DFT results

## Mg3PtAu2 (space group P4/mmm)
HSE12s results
density of states within about 0.2 eV of the Fermi level: 0.252 states/eV per atom

## (10-10) trigonal Sc3AgIn2 surface (space group P-3m1), 8.5-Å-thick slab
r²SCAN results
density of states within about 0.2 eV of the Fermi level: 0.928 states/eV per atom

## (110) orthorhombic MnCo2Ga8 surface (space group Cmmm), 6.4-Å-thick slab
GGA-PBEsol results
density of states within about 0.2 eV of the Fermi level: 0.564 states/eV per atom
spin polarisation near the Fermi level: -20.11 %
largest spin moment on one atom: 2.071 μB

## tetragonal Y2Pd2Al (space group P4/mbm)
r²SCAN results
density of states within about 0.2 eV of the Fermi level: 0.553 states/eV per atom

## tetragonal Au4Cu (space group I4/mmm)
GGA-PBEsol results
density of states within about 0.2 eV of the Fermi level: 0.272 states/eV per atom
shear modulus (Hill average): 28.15 GPa
Young's modulus (Hill average): 80.14 GPa
Poisson's ratio (Hill average): 0.423
longitudinal speed of sound in a polycrystal: 3.447 km/s
transverse speed of sound in a polycrystal: 1.258 km/s

## (110) cubic ScTaRuFe surface (space group F-43m), 6.6-Å-thick slab
r²SCAN results
density of states within about 0.2 eV of the Fermi level: 0.794 states/eV per atom
spin polarisation near the Fermi level: -30.33 %
largest spin moment on one atom: 2.592 μB

## orthorhombic VW (space group Cmmm)
WC results
density of states within about 0.2 eV of the Fermi level: 0.893 states/eV per atom
mean Fermi velocity: 5.037 10⁵ m/s

## TiNb2Ru3 (space group P4/mmm)
HSE06 results
density of states within about 0.2 eV of the Fermi level: 0.804 states/eV per atom

## TaV2 (space group P63/mmc), (10-10) surface, 4.4 Å film
HSE06 results
density of states within about 0.2 eV of the Fermi level: 0.744 states/eV per atom

## W3Mo (space group P4/nmm), (100) surface, 9.4 Å film
WC results
density of states within about 0.2 eV of the Fermi level: 1.062 states/eV per atom

## PdNi4, (110) film, slab thickness ca. 8 Å, Miller indices {210} in the underlying cubic lattice, Fe substitution at the outermost Ni positions
HSEsol results
density of states within about 0.2 eV of the Fermi level: 0.223 states/eV per atom
spin polarisation near the Fermi level: 2.76 %
largest spin moment on one atom: 3.473 μB

## MgScNi (space group Cmcm)
GGA-PBEsol results
density of states within about 0.2 eV of the Fermi level: 0.675 states/eV per atom
shear modulus (Hill average): 27.61 GPa
Young's modulus (Hill average): 72.01 GPa
Poisson's ratio (Hill average): 0.304
longitudinal speed of sound in a polycrystal: 5.027 km/s
transverse speed of sound in a polycrystal: 2.668 km/s

## (001) tetragonal NbPt8 surface (space group I4/mmm), 7.8-Å-thick slab
r²SCAN results
density of states within about 0.2 eV of the Fermi level: 1.017 states/eV per atom

## (100) orthorhombic PdNi2 surface (space group Immm), 6.5-Å-thick slab
GGA-PBEsol results
density of states within about 0.2 eV of the Fermi level: 1.805 states/eV per atom
spin polarisation near the Fermi level: -75.87 %
largest spin moment on one atom: 0.809 μB

## Rh4NiZn (space group C2/m), (010) surface, 15.7 Å film
GGA-PBEsol results
density of states within about 0.2 eV of the Fermi level: 1.584 states/eV per atom

## (100) tetragonal CuSn4 surface (space group P4/nbm), 12.6-Å-thick slab
GGA-PBEsol results
remark: doubtful: this method may have relaxed the cell to another structure than the given one
density of states within about 0.2 eV of the Fermi level: 0.455 states/eV per atom

## (110) tetragonal Ta2NbMo3 surface (space group P4/mmm), 6.8-Å-thick slab
HSE06 results
remark: doubtful
density of states within about 0.2 eV of the Fermi level: 0.866 states/eV per atom

## Ti4Nb3 (space group I4/mmm), (001) surface, 11.1 Å film
HSEsol results
density of states within about 0.2 eV of the Fermi level: 1.370 states/eV per atom

## (110) tetragonal Zr5RuCo4 surface (space group P4/mmm), 9.0-Å-thick slab
r²SCAN results
density of states within about 0.2 eV of the Fermi level: 0.657 states/eV per atom
spin polarisation near the Fermi level: 9.62 %
largest spin moment on one atom: 1.466 μB

## Ti2MoCu (space group P4/mmm), (110) surface, 8.9 Å film
GGA-PBEsol results
density of states within about 0.2 eV of the Fermi level: 1.029 states/eV per atom

## (010) monoclinic BaRuCoO5 surface (space group C2/c), 9.3-Å-thick slab
r²SCAN results
remark: doubtful
density of states within about 0.2 eV of the Fermi level: 0.400 states/eV per atom
spin polarisation near the Fermi level: -49.95 %
largest spin moment on one atom: 2.787 μB

## Y4ZnGa3 (space group Imm2), (100) surface, 7.9 Å film
GGA-PBEsol results
density of states within about 0.2 eV of the Fermi level: 0.883 states/eV per atom

## (100) tetragonal MnNi2Zn surface (space group I4/mmm), 5.6-Å-thick slab
r²SCAN results
density of states within about 0.2 eV of the Fermi level: 0.428 states/eV per atom
spin polarisation near the Fermi level: -26.00 %
largest spin moment on one atom: 4.053 μB

## Pt5Ni (space group P-62m)
r²SCAN results
density of states within about 0.2 eV of the Fermi level: 1.193 states/eV per atom
spin polarisation near the Fermi level: -36.96 %
largest spin moment on one atom: 1.108 μB